Calculated properties

formula; symmetry; system; method; result
SnYLa₂N; P2/m; Sc incorporated on the Y sublattice (ScY), 1 in every 6 substituted; r2SCAN meta-GGA; density of states within about 0.4 eV of the Fermi energy 0.711 states/eV per atom
Al₂PtCo₅; Amm2; -; r2SCAN meta-GGA; "density of states within about 0.4 eV of the Fermi energy 0.841 states/eV per atom; spin polarization P close to the Fermi level -64.60 %; largest local spin magnetic moment μ_spin 1.790 μ_B"
Nb₂TiC₂; C2/c; -; r2SCAN meta-GGA; density of states within about 0.4 eV of the Fermi energy 0.501 states/eV per atom
L12 Cu₃Au; -; In incorporated on the Cu sublattice (InCu), 4.17% In substitution; SG4; density of states within about 0.4 eV of the Fermi energy 0.309 states/eV per atom
GaIr₇; Fm3̄m; Ni incorporated on the Ir sublattice (NiIr) (next to 12 Ir), 14.3% Ni substitution; HSE06 hybrid DFT; density of states within about 0.4 eV of the Fermi energy 0.891 states/eV per atom
Sn₃Ir₂Ti₃; P6̄2m; Sc incorporated on the Ti sublattice (ScTi), 1 in every 9 substituted; r2SCAN meta-GGA; density of states within about 0.4 eV of the Fermi energy 0.663 states/eV per atom
InMnMoC; P3̄m1; Mg incorporated on the Mn sublattice (MgMn), 1 in every 8 substituted; GGA-PBEsol; "density of states within about 0.4 eV of the Fermi energy 0.541 states/eV per atom; spin polarization P close to the Fermi level -22.95 %; total spin moment per cell 13.07 μ_B; largest local spin magnetic moment μ_spin 2.019 μ_B"
OsSc₆Te₂; P6̄2m; I incorporated on the Te sublattice (ITe), 1 in every 6 substituted; GGA-PBEsol; density of states within about 0.4 eV of the Fermi energy 0.925 states/eV per atom